## Nb2VAu2 (I4/mmm)
GGA-PBEsol results
bulk modulus B_0: 199 GPa

## zircon-type ScVO4 (I41/amd)
r²SCAN results
κ_l,avg (300 K): 4.430 W/m·K
phonon thermal conductivity perpendicular to the c-axis at 300 K: 4.535 W/m·K
κ_L along the c axis at 300 K: 4.219 W/m·K
average κ_L at 300 K (isotopically pure): 4.434 W/m·K

## SrIn2I4 (C2/m, monoclinic), at 1 GPa
AM05 results
calculated direct gap E_g,dir: 2.388 eV

## NbRh2Pt (P4/mmm, tetragonal)
r²SCAN results
basal-plane ρλ: 9.846 10⁻¹⁶ Ω m²
ρλ along the c-axis: 10.98 10⁻¹⁶ Ω m²